Calculated properties

Formula; Space group; Case; Functional; Remark; Result
AlIn2P3; #8; -; PBEsol; -; volume 24 Å³ per atom
Fe4Co2PdNi; Amm2; -; HSE06; doubtful: it includes the strain energy of another functional's geometry; formation energy -0.2 eV per atom
Br3HgK; #221; -; PET-OMAD-S (machine-learned potential); -; "longitudinal speed of sound in a polycrystal 2.805 km/s; transverse speed of sound in a polycrystal 1.292 km/s; elastic Debye temperature 134.9 K"
CuFeNi3; #44; -; PBEsol; -; magnetic moment 0.8 μB per atom
AuCd2Co2RhTa2; #115; +2% biaxial strain in the (110) plane; BEEF-vdW; -; "density of states within about 0.4 eV of the Fermi level 0.618 states/eV per atom; spin polarisation near the Fermi level 1.01 %; largest spin moment on one atom 1.115 μB"
Ti2SnPtS8; P2/m; -1% biaxial strain in the (001) plane; r²SCAN+D3(BJ); -; "lattice constant a 6.000 Å; lattice constant b 3.472 Å; lattice constant c 11.50 Å; density 4.617 g/cm³; mean distance to the nearest neighbour 2.428 Å; shortest distance from Sn to its first shell of neighbours 2.504 Å"
Co8Nb2TaTi; #156; -; MACE-MPA-0 (machine-learned potential); -; "elastic constant C44 51.56 GPa; Poisson's ratio (Hill average) 0.356; longitudinal speed of sound in a polycrystal 5.464 km/s; transverse speed of sound in a polycrystal 2.581 km/s; elastic Debye temperature 370.4 K"
HfNb2O8Ta; #12; -; PET-OMat-S (machine-learned potential); -; "shear modulus (Hill average) 83.61 GPa; Young's modulus (Hill average) 220.9 GPa; Poisson's ratio (Hill average) 0.321; longitudinal speed of sound in a polycrystal 6.513 km/s; transverse speed of sound in a polycrystal 3.343 km/s; elastic Debye temperature 480.9 K"
K2HfClBr5; I4mm; -; HSE06; -; formation energy -1.9 eV per atom
SSe7Ti2V2; #156; -; SOGGA; doubtful: it includes the strain energy of another functional's geometry; formation energy -0.9 eV per atom
Ca2Ge4S3Se3; #10; -; r2SCAN; -; electron effective mass 0.24 electron masses
C12H6N2O2S; #14; at 6 GPa; PBE0; -; calculated smallest direct gap 3.603 eV
GdAgO2; P63/mmc; -; SevenNet-l3i5 (machine-learned potential); -; volume 18 Å³ per atom
Fe8GaGe2; Immm; -; PBEsol; doubtful: it relaxed to a cell whose proportions differ from the given one's by over 8%; lowest optical phonon at the zone centre (negative if imaginary) 95.53 cm⁻¹
CoInNi4; #6; -; LDA; -; "density of states within about 0.2 eV of the Fermi level 1.309 states/eV per atom; spin polarisation near the Fermi level -62.16 %; largest spin moment on one atom 1.481 μB"
In2HfZrF10; Cm; on the lattice of In2ZrTiF10; PBEsol; doubtful; hole mass (harmonic mean over directions) 1.123 m_e
AgCu4Mg3Zn; #42; -; PET-MAD-S 1.6 (machine-learned potential); -; bulk modulus 80 GPa
PtS4Zr; #109; -; PBEsol; -; formation energy -0.7 eV per atom
Cd3Hg2S4Se; #44; -; r2SCAN; -; volume 21 Å³ per atom
Mg2Se3Te2Zn3; #8; -; PET-OMAD-S+D3(BJ) (machine-learned potential); -; volume 25 Å³ per atom
CaNiF6; R-3; +3.6% biaxial strain in the (11-20) plane; HSE06; -; volume 14 Å³ per atom
AlCuGaPt; #216; -; vdW-DF2; -; calculated band gap 0.0 eV
Cl5NiTl2; #107; -; HSE06; -; calculated band gap 1.7 eV
Hg2Zn5S4Se3; R3m; -; PET-OMAD-S (machine-learned potential); -; "elastic constant C44 21.74 GPa; Poisson's ratio (Hill average) 0.328; longitudinal speed of sound in a polycrystal 4.048 km/s; transverse speed of sound in a polycrystal 2.046 km/s; elastic Debye temperature 243.1 K"